MgAu7Al2 in I4/mmm; PBEsol; bulk modulus B: 126 GPa
Sn2PtS4Se2, neutral Se vacancy (V_Se) (next to 1 Pt and 2 Sn) in a sheet, 27-atom cell; PBEsol (remark: doubtful); E_vac − E_CBM: 4.9 eV
Ba3SnS4 in Pmm2, neutral antisite S on the Sn sublattice (S_Sn), 32-atom cell; HSE06; calculated largest energy gap near the Fermi level: 2.279 eV; calculated energy of the lowest unoccupied state relative to the highest occupied state: 2.279 eV
Ba2PbB6O12 in R-3, neutral antisite Pb on the Ba sublattice (Pb_Ba), 42-atom cell, from the pure elements; PBEsol; formation energy: 4.5 eV
Zn7S2Te5 in R3m, neutral Zn vacancy (site 3 of 7), 42-atom cell; HSE06 (remark: doubtful: the run may have ended in a false, metastable or unconverged electronic or spin state); calculated largest energy gap near the Fermi level: 0.631 eV; calculated energy of the lowest unoccupied state relative to the highest occupied state: 0.000 eV
Ta2CN in P-6m2; PBEsol; electronic density of states near the Fermi level (within about 0.2 eV): 0.497 states/eV per atom; mean Fermi speed: 4.038 10⁵ m/s
Sc2Fe3Cu(10-10) surface in P63/mmc, 4.2 Å film; r2SCAN+rVV10; vacuum work function: 3.3 eV
MnCo6P4 in P-6m2; PBEsol; electronic density of states near the Fermi level (within about 0.4 eV): 0.620 states/eV per atom; spin polarization near the Fermi level: -27.71 %; maximum site-projected spin moment: 3.539 Bohr magnetons
CaMg2S3 in P-3m1; PBEsol; Debye temperature (elastic): 516.5 K
YPt2In, (010) slab, about 9 Å thick (on the ordered crystal's own axes); HISS; calculated E_gap: 0.0 eV
platinum silicide(100) surface in I4/mcm, 8.2 Å film; AM05; vacuum work function: 4.4 eV; vs lab value: PtSi (Pnma): work function 4.97 eV
FeCo2Pt, (100) slab, about 7 Å thick, with Cu for the outermost Fe; PBEsol; calculated E_gap: 0.0 eV
Ta2NbWC3 in R3m; r2SCAN; a: 3.105 angstrom; length of lattice vector c: 30.26 angstrom
Na2NiPbO4 in P2/m, substitutional F impurity at the O site (F_O) (next to 3 Na, 2 Ni and 1 Pb), 12.5% F; r2SCAN (remark: doubtful: the moment doesn't fit the electron count, so bands are partly filled on this k-mesh); M_tot per cell: 4.76 Bohr magnetons; maximum site-projected spin moment: 1.670 Bohr magnetons
BaCuSi in P4/nmm; r2SCAN+SOC (remark: doubtful: it includes the strain energy of another functional's geometry); heat of formation: -0.3 eV/atom
SrPt4Ga2(001) surface in P42/mnm, 6.0 Å film; HSE06; calculated E_gap: 0.0 eV
Y3Sc2AlN6 in Cm; PBEsol; calculated energy of the lowest unoccupied state relative to the highest occupied state: 0.190 eV
Ti3Cu in Pm-3n, neutral Ti vacancy (V_Ti), 32-atom cell; r2SCAN+D3(BJ); electronic density of states near the Fermi level (within about 0.4 eV): 1.134 states/eV per atom
Lu2S2Te(010) surface in Immm, 10.4 Å film; PBEsol; IP: 5.5 eV
B4P2AsSb in Cm; r2SCAN; calculated direct gap Eg,dir: 1.186 eV
L12 TiPt3(311) surface in Pm-3m, 7.1 Å film; r2SCAN; electronic density of states near the Fermi level (within about 0.2 eV): 0.642 states/eV per atom
NaIn2GaI4 in P2/m, neutral antisite Na on the Ga sublattice (Na_Ga), 32-atom cell; PBEsol; calculated largest energy gap near the Fermi level: 1.314 eV; calculated energy of the lowest unoccupied state relative to the highest occupied state: 1.314 eV
Sc2HfZr3Zn6 in I4mm; r2SCAN+SOC; calculated E_gap: 0.0 eV
Ge3C2(110) surface in Imm2, 4.9 Å film; r2SCAN; surface energy: 1.8 J/m2